Calculated properties

Q: What does RPBE give for Pd/Ir/Ru(0001) at −1.5% strain, 25 °C, 10 Pa (remark: counted from water less hydrogen)?
A: The energy of O* is 1.84 eV.

Task: estimate the PBE result for the Rh/Ir(111) surface (T = 100 °C, p = 100 Pa) (remark: counted from water less hydrogen).
Answer: energy of O* 0.70 eV

Task: estimate the RPBE result for Pt/Rh(111) (ε = −2%, T = 150 °C, p = 10000 Pa) (remark: counted from water less hydrogen).
Answer: energy of O* 2.13 eV

Q: What does RPBE give for Os3Re/Re/Ru(0001), 400 °C, 100 Pa (remark: counted from water less hydrogen)?
A: The energy of O* is -0.35 eV.

Task: estimate the RPBE result for the Ru3Pt/Ru(0001) system under conditions of 175 °C and 1000 Pa (remark: counted from water less hydrogen).
Answer: energy of O* -0.12 eV

Q: What does RPBE give for the Os3Pt/Os(0001) system under conditions of 400 °C and 100 Pa (remark: counted from water less hydrogen)?
A: The energy of O* is -0.20 eV.

Q: What does RPBE give for Pt/Ir/Au(111) under +1% strain at 70 °C and 100 Pa (remark: counted from water less hydrogen)?
A: The energy of O* is 1.13 eV.

Task: estimate the RPBE result for Pt3Rh/Rh(111), 250 °C, 3000 Pa (remark: counted from water less hydrogen).
Answer: energy of O* 1.48 eV